First-principles data

At the r²SCAN level, an O atom (neighbours Ga at 1.87 Å (which has 5 O), Zn at 1.97 Å (4 O), In at 2.23 Å (5 O), In at 2.31 Å (6 O); 2.96 Å from the defect) at an O vacancy (charge 0; the missing O was bonded to 2 In and 2 Zn; nearest metals Zn at 1.6 Å, Zn at 1.7 Å, In at 1.9 Å, In at 2.6 Å and Ga at 3.4 Å) in amorphous In-Ga-Zn-O (In:Ga:Zn = 2:1:2) (remark: not checked against measurements; a learned potential made the glass; with the core hole its sign may differ) shows an initial-state O 1s binding-energy shift (relative to its element's mean in the defect-free film) of 0.06 eV and an initial-state O 1s binding-energy shift (relative to the same atom without the defect) of -0.24 eV.
At the r²SCAN level, an O atom (of a hydroxyl; neighbours Ga at 1.86 Å (which has 4 O), Zn at 1.93 Å (4 O); H at 1.001 Å; 1.0 Å from the defect) at interstitial H (charge +1; as a hydroxyl; nearest metals Zn at 2.3 Å, Ga at 2.4 Å, Zn at 2.6 Å, Zn at 2.8 Å and Ga at 3.1 Å) in amorphous GaZnO_x (Ga/Zn = 2/1) (remark: not checked against measurements; a learned potential made the glass; without the cell's charged background, about 0.2 eV higher per unit of positive charge; with the core hole its sign may differ) shows an initial-state O 1s binding-energy shift (relative to its element's mean in the defect-free film) of 0.44 eV and an initial-state O 1s binding-energy shift (relative to the same atom without the defect) of 0.89 eV.
At the r²SCAN level, an O atom (bonded to 1 In, 2 Ga and 1 Zn; 3.28 Å from the defect) at interstitial H (charge -1; as H on metal; nearest metals Zn at 1.6 Å, Ga at 2.0 Å, Zn at 2.2 Å, Zn at 2.8 Å and Ga at 2.9 Å) in a-InGaZnO4 cooled at a rate of 3 × 10¹² K/s (remark: not checked against measurements; a learned potential made the glass; usually not the lowest form at this charge; without the cell's charged background, about 0.2 eV higher per unit of positive charge; with the core hole its sign may differ) shows an initial-state O 1s binding-energy shift (relative to its element's mean in the defect-free film) of 0.65 eV and an initial-state O 1s binding-energy shift (relative to the same atom without the defect) of 0.20 eV.
At the r²SCAN level, an O atom (bonded to 2 In and 2 Zn; 3.50 Å from the defect) at an O vacancy holding two H (charge +2; as one H on metal and a hydroxyl; the missing O was bonded to 2 In and 2 Zn; nearest metals Zn at 2.0 Å, In at 2.1 Å, In at 2.6 Å, Zn at 3.0 Å and Zn at 3.0 Å) in amorphous InZnO_x (In/Zn = 1/2) (remark: not checked against measurements; a learned potential made the glass; without the cell's charged background, about 0.2 eV higher per unit of positive charge; with the core hole its sign may differ) shows an initial-state O 1s binding-energy shift (relative to its element's mean in the defect-free film) of 0.08 eV and an initial-state O 1s binding-energy shift (relative to the same atom without the defect) of 0.04 eV.
At the r²SCAN level, an O atom (bonded to 4 In; 2.64 Å from the defect) at an O vacancy holding two H (charge 0; as two H on metals; the missing O was bonded to 2 In and 1 Zn; nearest metals In at 2.0 Å, Zn at 2.3 Å, In at 2.4 Å, Ga at 2.8 Å and Ga at 3.4 Å) in amorphous In-Ga-Zn-O (In:Ga:Zn = 3:2:1) (remark: not checked against measurements; a learned potential made the glass; with the core hole its sign may differ) shows an initial-state O 1s binding-energy shift (relative to its element's mean in the defect-free film) of 0.34 eV and an initial-state O 1s binding-energy shift (relative to the same atom without the defect) of -0.18 eV.
According to r²SCAN, an O atom (bonded to 2 In and 1 Ga; 3.19 Å from the defect) at interstitial H (charge +1; as a hydroxyl; nearest metals Ga at 2.5 Å, In at 2.7 Å, Zn at 2.7 Å, In at 2.9 Å and Ga at 2.9 Å) in amorphous In-Ga-Zn-O (In:Ga:Zn = 1:2:1) (remark: not checked against measurements; a learned potential made the glass; without the cell's charged background, about 0.2 eV higher per unit of positive charge; with the core hole its sign may differ) has an initial-state O 1s binding-energy shift (relative to its element's mean in the defect-free film) of 0.02 eV and an initial-state O 1s binding-energy shift (relative to the same atom without the defect) of -0.15 eV.
At the r²SCAN level, an O atom (bonded to 3 Ga; 2.69 Å from the defect) at an O vacancy holding one H (charge -1; as H on metal; the missing O was bonded to 1 In and 2 Ga; nearest metals Ga at 1.9 Å, Ga at 2.0 Å, In at 2.2 Å, In at 3.1 Å and Ga at 3.2 Å) in amorphous InGaO_x (In/Ga = 1/1) (remark: not checked against measurements; a learned potential made the glass; it may ionize in a larger cell; metals trap two of the electrons, and in HSE06 such forms are almost never as stable as charge +1; without the cell's charged background, about 0.2 eV higher per unit of positive charge; with the core hole its sign may differ) shows an initial-state O 1s binding-energy shift (relative to its element's mean in the defect-free film) of -0.19 eV and an initial-state O 1s binding-energy shift (relative to the same atom without the defect) of 0.04 eV.
According to r²SCAN, an O atom (bonded to 3 In; 3.87 Å from the defect) at interstitial H (charge +1; as a hydroxyl; nearest metals In at 2.9 Å, In at 2.9 Å, In at 2.9 Å, In at 3.1 Å and In at 3.1 Å) in amorphous In2O3 (remark: not checked against measurements; a learned potential made the glass; without the cell's charged background, about 0.2 eV higher per unit of positive charge; with the core hole its sign may differ) has an initial-state O 1s binding-energy shift (relative to its element's mean in the defect-free film) of -0.38 eV and an initial-state O 1s binding-energy shift (relative to the same atom without the defect) of 0.08 eV.
According to r²SCAN, an O atom (bonded to 2 Ga and 1 Zn; to 2 Ga and 2 Zn without the defect; 2.68 Å from the defect) at interstitial H (charge -1; as H on metal; nearest metals Ga at 1.6 Å, Zn at 2.0 Å, Ga at 2.6 Å, Ga at 2.9 Å and Ga at 3.0 Å) in amorphous In-Ga-Zn-O (In:Ga:Zn = 1:3:2) (remark: not checked against measurements; a learned potential made the glass; usually not the lowest form at this charge; without the cell's charged background, about 0.2 eV higher per unit of positive charge; with the core hole its sign may differ) has an initial-state O 1s binding-energy shift (relative to its element's mean in the defect-free film) of 0.27 eV and an initial-state O 1s binding-energy shift (relative to the same atom without the defect) of 0.22 eV.
According to r²SCAN, an O atom (bonded to 1 In, 1 Ga and 2 Zn; 2.94 Å from the defect) at an O vacancy holding one H (charge -1; as H on metal; the missing O was bonded to 1 In, 2 Ga and 1 Zn; nearest metals Ga at 1.7 Å, Ga at 1.7 Å, Zn at 1.9 Å, In at 2.6 Å and Ga at 3.2 Å) in amorphous In-Ga-Zn-O (In:Ga:Zn = 1:3:6) (remark: not checked against measurements; a learned potential made the glass; metals trap two of the electrons, and in HSE06 such forms are almost never as stable as charge +1; without the cell's charged background, about 0.2 eV higher per unit of positive charge; with the core hole its sign may differ) has an initial-state O 1s binding-energy shift (relative to its element's mean in the defect-free film) of 0.66 eV and an initial-state O 1s binding-energy shift (relative to the same atom without the defect) of -0.10 eV.
According to r²SCAN, an O atom (bonded to 3 In; 3.70 Å from the defect) at an O vacancy (charge 0; the missing O was bonded to 2 In and 1 Zn; nearest metals In at 1.7 Å, Zn at 1.8 Å, In at 1.9 Å, In at 3.3 Å and Zn at 3.3 Å) in amorphous In-Ga-Zn-O (In:Ga:Zn = 3:1:1) (remark: not checked against measurements; a learned potential made the glass; it may ionize in a larger cell; includes a lasting rearrangement of the glass; with the core hole its sign may differ) has an initial-state O 1s binding-energy shift (relative to its element's mean in the defect-free film) of -0.32 eV and an initial-state O 1s binding-energy shift (relative to the same atom without the defect) of 0.21 eV.
At the r²SCAN level, an O atom (bonded to 3 In; 3.89 Å from the defect) at an O vacancy (charge 0; the missing O was bonded to 3 In; nearest metals In at 1.8 Å, In at 2.3 Å, In at 2.3 Å, In at 3.1 Å and In at 3.6 Å) in amorphous In-Ga-Zn-O (In:Ga:Zn = 10:1:1) (remark: not checked against measurements; a learned potential made the glass; it may ionize in a larger cell; with the core hole its sign may differ) shows an initial-state O 1s binding-energy shift (relative to its element's mean in the defect-free film) of -0.25 eV and an initial-state O 1s binding-energy shift (relative to the same atom without the defect) of -0.21 eV.
At the r²SCAN level, an O atom (bonded to 1 Ga and 2 Zn; 3.84 Å from the defect) at interstitial H (charge +1; as a hydroxyl; nearest metals Ga at 2.5 Å, Ga at 2.5 Å, In at 2.6 Å, Ga at 2.7 Å and In at 3.1 Å) in amorphous In-Ga-Zn-O (In:Ga:Zn = 2:2:1) (remark: not checked against measurements; a learned potential made the glass; without the cell's charged background, about 0.2 eV higher per unit of positive charge; with the core hole its sign may differ) shows an initial-state O 1s binding-energy shift (relative to its element's mean in the defect-free film) of -0.22 eV and an initial-state O 1s binding-energy shift (relative to the same atom without the defect) of 0.22 eV.
At the r²SCAN level, an O atom (bonded to 4 In; 3.19 Å from the defect) at interstitial H (charge +1; as a hydroxyl; nearest metals In at 2.6 Å, In at 2.6 Å, In at 2.7 Å, Ga at 2.8 Å and In at 3.0 Å) in amorphous In-Ga-Zn-O (In:Ga:Zn = 4:2:3) (remark: not checked against measurements; a learned potential made the glass; without the cell's charged background, about 0.2 eV higher per unit of positive charge; with the core hole its sign may differ) shows an initial-state O 1s binding-energy shift (relative to its element's mean in the defect-free film) of -0.18 eV and an initial-state O 1s binding-energy shift (relative to the same atom without the defect) of 0.26 eV.
At the r²SCAN level, an O atom (neighbours In at 2.04 Å (which has 5 O), In at 2.08 Å (6 O), In at 2.11 Å (6 O); 2.63 Å from the defect) at interstitial H (charge -1; as H on metal; nearest metals In at 1.8 Å, In at 2.1 Å, Ga at 2.9 Å, In at 3.0 Å and Ga at 3.4 Å) in amorphous In-Ga-Zn-O (In:Ga:Zn = 2:3:1) (remark: not checked against measurements; a learned potential made the glass; usually not the lowest form at this charge; without the cell's charged background, about 0.2 eV higher per unit of positive charge; with the core hole its sign may differ) shows an initial-state O 1s binding-energy shift (relative to its element's mean in the defect-free film) of -0.72 eV and an initial-state O 1s binding-energy shift (relative to the same atom without the defect) of -1.00 eV.
At the r²SCAN level, an O atom (bonded to 1 In, 1 Ga and 1 Zn; to 2 In, 1 Ga and 1 Zn without the defect; 2.46 Å from the defect) at an O vacancy holding one H (charge +1; as H on metal; the missing O was bonded to 1 In, 1 Ga and 1 Zn; nearest metals Ga at 1.7 Å, Zn at 2.1 Å, In at 2.1 Å, In at 3.6 Å and In at 3.8 Å) in amorphous In-Ga-Zn-O (In:Ga:Zn = 2:1:1) (remark: not checked against measurements; a learned potential made the glass; without the cell's charged background, about 0.2 eV higher per unit of positive charge; with the core hole its sign may differ) shows an initial-state O 1s binding-energy shift (relative to its element's mean in the defect-free film) of 0.24 eV and an initial-state O 1s binding-energy shift (relative to the same atom without the defect) of 0.53 eV.